With PBE0-D3(BJ)/SMD//B3LYP-D4 with no outer waters, we obtain for the replacement of H₂O in [MoF₃(H₂O)₃] by F⁻ to form [MoF₄(H₂O)₂]⁻ in aqueous solution (remark: the same calculation in ωB97M-V/SMD missed its lab check; the method's mean absolute error on like measurements is 8.8 log units) a log stability constant (log₁₀ K) at 25 °C of 13.1. With r²SCAN-D4/SMD//B3LYP-D4 with no outer waters, we obtain for [Cd(H₂O)₇]²⁺ + H₂PO₄⁻ = [Cd(H₂PO₄)(H₂O)₅]⁺ + 2 H₂O (aqueous) (ligand, in any protonation state: phosphate) (remark: the same calculation in ωB97M-V/SMD missed its lab check; the method's mean absolute error on like measurements is 8.8 log units) a log stability constant (log₁₀ K) at 25 °C of 5.2. With r²SCAN-D4/SMD//B3LYP-D4 with 12 explicit outer waters, we obtain for the reaction of [Ag(H₂O)₄]⁺ with C₆H₅N₃ in water to give [Ag(C₆H₅N₃)(H₂O)₃]⁺ and H₂O (ligand, in any protonation state: benzotriazole) (remark: the same calculation in ωB97M-V/SMD missed its lab check; the method's mean absolute error on like measurements is 1.9 log units) a log stability constant (log₁₀ K) at 25 °C of 1.1. With r²SCAN-D4/SMD//B3LYP-D4 with 12 explicit outer waters, we obtain for the binding of Cl⁻ to [Zn(H₂O)₆]²⁺ in aqueous solution to form [ZnCl(H₂O)₅]⁺ and H₂O (remark: the same calculation in ωB97M-V/SMD missed its lab check; the method's mean absolute error on like measurements is 1.9 log units) a log stability constant (log₁₀ K) at 25 °C of 0.5. With ωB97M-V/SMD//B3LYP-D4 with no outer waters, we obtain for the binding of F⁻ to [SnF₂(H₂O)₄]²⁺ in aqueous solution to form [SnF₃(H₂O)₃]⁺ and H₂O (remark: this method missed its lab check; the method's mean absolute error on like measurements is 8.1 log units) a log stability constant (log₁₀ K) at 25 °C of 27.8 and a standard Gibbs free energy of reaction at 25 °C of -159.0 kJ mol⁻¹. Calculations on the reaction [Ni(H₂O)₆]²⁺ + C₃H₃NS ⇌ [Ni(C₃H₃NS)(H₂O)₅]²⁺ + H₂O in aqueous solution (ligand, in any protonation state: thiazole) with ωB97M-V/C-PCM//B3LYP-D4 with no outer waters (remark: the same calculation in ωB97M-V/SMD missed its lab check) yield a log stability constant (log₁₀ K) at 25 °C of 3.5. With ωB97M-V/SMD//B3LYP-D4 with no outer waters, we obtain for the reaction of [Cu(C₂H₈N₂)(H₂O)]⁺ with C₂H₈N₂ in water to give [Cu(C₂H₈N₂)₂]⁺ and H₂O (ligand, in any protonation state: ethylenediamine) (remark: this method missed its lab check; the method's mean absolute error on like measurements is 8.1 log units) a log stability constant (log₁₀ K) at 25 °C of 7.2 and a standard Gibbs free energy of reaction at 25 °C of -41.2 kJ mol⁻¹. With ωB97M-V/SMD//B3LYP-D4 with 12 explicit outer waters, we obtain for [Cu(H₂O)₄]⁺(aq) + C₃H₄N₂(aq) ⇌ [Cu(C₃H₄N₂)(H₂O)₂]⁺(aq) + 2 H₂O (ligand, in any protonation state: imidazole) (remark: this method missed its lab check; the method's mean absolute error on like measurements is 1.8 log units; a structure keeps a stray imaginary mode) a log stability constant (log₁₀ K) at 25 °C of 5.1 and a standard Gibbs free energy of reaction at 25 °C of -29.3 kJ mol⁻¹. With ωB97M-V/SMD//B3LYP-D4 with no outer waters, we obtain for the ligand exchange [Co(H₂O)₆]²⁺ + C₃H₂O₄²⁻ ⇄ [Co(C₃H₂O₄)(H₂O)₄]⁰ + 2 H₂O in aqueous medium (ligand, in any protonation state: malonate) (remark: this method missed its lab check; the method's mean absolute error on like measurements is 8.1 log units) a log stability constant (log₁₀ K) at 25 °C of 12.8 and a standard Gibbs free energy of reaction at 25 °C of -72.9 kJ mol⁻¹. Calculations on [La(H₂O)₉]³⁺(aq) + NO₃⁻(aq) ⇌ [La(NO₃)(H₂O)₇]²⁺(aq) + 2 H₂O (ligand, in any protonation state: nitrate) with PBE0-D3(BJ)/SMD//B3LYP-D4 with 12 explicit outer waters (remark: the same calculation in ωB97M-V/SMD missed its lab check; the method's mean absolute error on like measurements is 2.2 log units) yield a log stability constant (log₁₀ K) at 25 °C of 5.4. With ωB97M-V/SMD//B3LYP-D4 with no outer waters, we obtain for Ni(H₂PO₄)(H₂O)₅+ + H₂PO₄- = Ni(H₂PO₄)₂(H₂O)₄ + H₂O (aqueous) (ligand, in any protonation state: phosphate) (remark: this method missed its lab check; the method's mean absolute error on like measurements is 8.1 log units) a log stability constant (log₁₀ K) at 25 °C of 6.3 and a standard Gibbs free energy of reaction at 25 °C of -35.9 kJ mol⁻¹. With PBE0-D3(BJ)/SMD//B3LYP-D4 with no outer waters, we obtain for [Zn(H₂O)₆]²⁺ + C₃H₆NO₂⁻ = [Zn(C₃H₆NO₂)(H₂O)₄]⁺ + 2 H₂O (aqueous) (ligand, in any protonation state: β-alaninate) (remark: the same calculation in ωB97M-V/SMD missed its lab check; the method's mean absolute error on like measurements is 8.8 log units) a log stability constant (log₁₀ K) at 25 °C of 13.2. Calculations on the aqueous equilibrium [Ga(HO2)2(H2O)4]⁺ + HO2⁻ ⇌ [Ga(HO2)3(H2O)2] + 2 H2O (ligand, in any protonation state: peroxide) with ωB97M-V/SMD//B3LYP-D4 with 12 explicit outer waters (remark: this method missed its lab check; the method's mean absolute error on like measurements is 1.8 log units) yield a log stability constant (log₁₀ K) at 25 °C of 1.3 and a standard Gibbs free energy of reaction at 25 °C of -7.6 kJ mol⁻¹. Calculations on the aqueous equilibrium [Cd(HO2)(H2O)5]⁺ + HO2⁻ ⇌ [Cd(HO2)2(H2O)5] (ligand, in any protonation state: peroxide) with PBE0-D3(BJ)/SMD//B3LYP-D4 with 12 explicit outer waters (remark: the same calculation in ωB97M-V/SMD missed its lab check; the method's mean absolute error on like measurements is 2.2 log units) yield a log stability constant (log₁₀ K) at 25 °C of -0.6. Calculations on the aqueous equilibrium [Zn(H2O)6]²⁺ + H2P2O7²⁻ ⇌ [Zn(H2P2O7)(H2O)4] + 2 H2O (ligand, in any protonation state: pyrophosphate) with r²SCAN-D4/SMD//B3LYP-D4 with 12 explicit outer waters (remark: the same calculation in ωB97M-V/SMD missed its lab check; the method's mean absolute error on like measurements is 1.9 log units) yield a log stability constant (log₁₀ K) at 25 °C of 5.5. With ωB97M-V/SMD//B3LYP-D4 with 12 explicit outer waters, we obtain for the aqueous equilibrium [Cu(H2O)4]⁺ + CHN4⁻ ⇌ [Cu(CHN4)(H2O)2] + 2 H2O (ligand, in any protonation state: tetrazolate) (remark: this method missed its lab check; the method's mean absolute error on like measurements is 1.8 log units) a log stability constant (log₁₀ K) at 25 °C of 4.4 and a standard Gibbs free energy of reaction at 25 °C of -25.0 kJ mol⁻¹. Calculations on [Zn(H₂O)₆]²⁺ + C₃H₃N₂⁻ = [Zn(C₃H₄N₂)(OH)(H₂O)₃]⁺ + 2 H₂O (aqueous) (ligand, in any protonation state: imidazole) with PBE0-D3(BJ)/SMD//B3LYP-D4 with no outer waters (remark: the same calculation in ωB97M-V/SMD missed its lab check; the method's mean absolute error on like measurements is 8.8 log units) yield a log stability constant (log₁₀ K) at 25 °C of 14.7. With ωB97M-V/C-PCM//B3LYP-D4 with no outer waters, we obtain for the reaction [Ni(H₂O)₆]²⁺ + H₂NSO₃⁻ ⇌ [Ni(H₂NSO₃)(H₂O)₅]⁺ + H₂O in aqueous solution (ligand, in any protonation state: sulfamate) (remark: the same calculation in ωB97M-V/SMD missed its lab check; a structure keeps a stray imaginary mode) a log stability constant (log₁₀ K) at 25 °C of 6.7. Calculations on the aqueous equilibrium [Al(H2O)6]³⁺ + P2O7⁴⁻ ⇌ [Al(HP2O7)(OH)(H2O)3]⁻ + 2 H2O (ligand, in any protonation state: pyrophosphate) with ωB97M-V/SMD//B3LYP-D4 with no outer waters (remark: this method missed its lab check; the method's mean absolute error on like measurements is 8.1 log units) yield a log stability constant (log₁₀ K) at 25 °C of 46.2 and a standard Gibbs free energy of reaction at 25 °C of -263.5 kJ mol⁻¹. With r²SCAN-D4/SMD//B3LYP-D4 with no outer waters, we obtain for the aqueous equilibrium [Ni(C2H8N2)(H2O)4]²⁺ + C2H8N2 ⇌ [Ni(C2H8N2)2(H2O)2]²⁺ + 2 H2O (ligand, in any protonation state: ethylenediamine) (remark: the same calculation in ωB97M-V/SMD missed its lab check; the method's mean absolute error on like measurements is 8.8 log units) a log stability constant (log₁₀ K) at 25 °C of 12.2. With PBE0-D3(BJ)/SMD//B3LYP-D4 with 12 explicit outer waters, we obtain for the aqueous equilibrium [Ga(C2H3N3)(H2O)5]³⁺ + C2H3N3 ⇌ [Ga(C2H3N3)2(H2O)4]³⁺ + H2O (ligand, in any protonation state: 1,2,4-triazole) (remark: the same calculation in ωB97M-V/SMD missed its lab check; the method's mean absolute error on like measurements is 2.2 log units; a structure keeps a stray imaginary mode) a log stability constant (log₁₀ K) at 25 °C of -1.8. With ωB97M-V/C-PCM//B3LYP-D4 with no outer waters, we obtain for the reaction [Zn(H₂O)₆]²⁺ + NH₂OH ⇌ [Zn(NH₂OH)(H₂O)₅]²⁺ + H₂O in aqueous solution (ligand, in any protonation state: hydroxylamine) (remark: the same calculation in ωB97M-V/SMD missed its lab check; a structure keeps a stray imaginary mode) a log stability constant (log₁₀ K) at 25 °C of 1.1. Calculations on the reaction [Cu(NH₂OH)(H₂O)₅]²⁺ + NH₂OH ⇌ [Cu(NH₂OH)₂(H₂O)₄]²⁺ + H₂O in aqueous solution (ligand, in any protonation state: hydroxylamine) with ωB97M-V/C-PCM//B3LYP-D4 with no outer waters (remark: the same calculation in ωB97M-V/SMD missed its lab check) yield a log stability constant (log₁₀ K) at 25 °C of 4.6. Calculations on the reaction [Fe(NH₃)₃(H₂O)₃]²⁺ + NH₃ ⇌ [Fe(NH₃)₄(H₂O)₂]²⁺ + H₂O in aqueous solution with ωB97M-V/SMD//B3LYP-D4 with 12 explicit outer waters (remark: this method missed its lab check; the method's mean absolute error on like measurements is 1.8 log units; a species may have a lower form) yield a log stability constant (log₁₀ K) at 25 °C of 2.0 and a standard Gibbs free energy of reaction at 25 °C of -11.5 kJ mol⁻¹. Calculations on the aqueous equilibrium [Pb(H2O)6]²⁺ + C6H5N3 ⇌ [Pb(C6H5N3)(H2O)4]²⁺ + 2 H2O (ligand, in any protonation state: benzotriazole) with ωB97M-V/SMD//B3LYP-D4 with no outer waters (remark: this method missed its lab check; the method's mean absolute error on like measurements is 8.1 log units) yield a log stability constant (log₁₀ K) at 25 °C of -1.6 and a standard Gibbs free energy of reaction at 25 °C of 9.2 kJ mol⁻¹. With ωB97M-V/SMD//B3LYP-D4 with 12 explicit outer waters, we obtain for the aqueous equilibrium [Ru(H2O)6]³⁺ + C2H3N4⁻ ⇌ [Ru(C2H4N4)(OH)(H2O)4]²⁺ + H2O (ligand, in any protonation state: 3-amino-1,2,4-triazole) (remark: this method missed its lab check; the method's mean absolute error on like measurements is 1.8 log units) a log stability constant (log₁₀ K) at 25 °C of 18.7 and a standard Gibbs free energy of reaction at 25 °C of -106.5 kJ mol⁻¹. Calculations on [Bi(H₂O)₈]³⁺(aq) + C₃H₃N₂⁻(aq) ⇌ [Bi(C₃H₄N₂)(OH)(H₂O)₄]²⁺(aq) + 3 H₂O (ligand, in any protonation state: pyrazole) with r²SCAN-D4/SMD//B3LYP-D4 with 12 explicit outer waters (remark: the same calculation in ωB97M-V/SMD missed its lab check; the method's mean absolute error on like measurements is 1.9 log units) yield a log stability constant (log₁₀ K) at 25 °C of 11.3. Calculations on the aqueous ligand substitution [FeF₅(H₂O)]²⁻ + F⁻ → [FeF₆]³⁻ + H₂O with ωB97M-V/SMD//B3LYP-D4 with 12 explicit outer waters (remark: this method missed its lab check; the method's mean absolute error on like measurements is 1.8 log units) yield a log stability constant (log₁₀ K) at 25 °C of -1.7 and a standard Gibbs free energy of reaction at 25 °C of 9.7 kJ mol⁻¹. With ωB97M-V/SMD//B3LYP-D4 with 12 explicit outer waters, we obtain for C₂H₆O₂ binding to [Al(H₂O)₆]³⁺ in water (giving [Al(C₂H₆O₂)(H₂O)₅]³⁺ + H₂O) (ligand, in any protonation state: ethylene glycol) (remark: this method missed its lab check; the method's mean absolute error on like measurements is 1.8 log units) a log stability constant (log₁₀ K) at 25 °C of -1.4 and a standard Gibbs free energy of reaction at 25 °C of 7.9 kJ mol⁻¹. With LC-ωPBE-D3(BJ)/SMD//B3LYP-D4 with no outer waters, we obtain for [Co(H₂O)₆]³⁺(aq) + C₃H₃N₂⁻(aq) ⇌ [Co(C₃H₃N₂)(H₂O)₅]²⁺(aq) + H₂O (ligand, in any protonation state: imidazole) (remark: the same calculation in ωB97M-V/SMD missed its lab check; the method's mean absolute error on like measurements is 8.8 log units; a ligand is largely a radical, so the oxidation state is only formal) a log stability constant (log₁₀ K) at 25 °C of 39.3. Calculations on the reaction [Ga(C₂H₃O₂)(H₂O)₅]²⁺ + C₂H₃O₂⁻ ⇌ [Ga(C₂H₃O₂)₂(H₂O)₄]⁺ + H₂O in aqueous solution (ligand, in any protonation state: acetate) with ωB97M-V/SMD//B3LYP-D4 with 12 explicit outer waters (remark: this method missed its lab check; the method's mean absolute error on like measurements is 1.8 log units; a structure keeps a stray imaginary mode) yield a log stability constant (log₁₀ K) at 25 °C of 3.5 and a standard Gibbs free energy of reaction at 25 °C of -19.9 kJ mol⁻¹. Calculations on the ligand exchange [Mo(H₂O)₆]³⁺ + F⁻ → [MoF(H₂O)₅]²⁺ + H₂O in water with ωB97M-V/SMD//B3LYP-D4 with 12 explicit outer waters (remark: this method missed its lab check; the method's mean absolute error on like measurements is 1.8 log units) yield a log stability constant (log₁₀ K) at 25 °C of 4.7 and a standard Gibbs free energy of reaction at 25 °C of -26.9 kJ mol⁻¹.